DFT results

According to r2SCAN+rVV10, a freestanding (110)-oriented film of SnO₂ in the α-PbO₂ structure (Pbcn, 4 cation layers thick) (indexed on a 4.7 × 5.7 × 5.2 Å cell, with 2 HF taken up on each face per 39 Å² cell) (remark: not checked against measurements) has a mean cation–fluorine bond length for 1-fold coordinated surface fluorine of 1.94 Å, a mean QTAIM charge of surface fluorine bonded to 1 cation of -0.73 e, an average bond length d_avg of surface O coordinated to 3 metal atoms of 2.06 Å, a ⟨q_Bader⟩ of surface O_3c of -1.30 e, an average metal–OH bond length of surface μ_2-OH of 2.09 Å and an average net charge from Bader analysis of surface OH attached to 2 metal centers of -0.61 e.

According to r2SCAN+rVV10, a freestanding (010)-oriented brookite (Pbca) TiO₂ film 6 cation layers thick (indexed on a 9.2 × 5.4 × 5.1 Å cell, with 2 HF taken up on each face per 47 Å² cell) (remark: not checked against measurements; sensitive to the arrangement of H) has a mean bond length of F bound to 1 cation (at the face with the higher vacuum level) of 1.79 Å, a mean Bader charge of F bound to 1 cation (at the face with the higher vacuum level) of -0.64 e, an average bond length of 2-fold coordinated O at the surface with the higher vacuum level of 1.82 Å, a mean net atomic charge from Bader analysis for oxygen bonded to 2 cations at the surface with the higher vacuum energy level of -1.09 e, an average bond length of 3-fold coordinated O at the surface with the higher vacuum level of 1.96 Å and a mean net atomic charge from Bader analysis for oxygen bonded to 3 cations at the surface with the higher vacuum energy level of -1.18 e.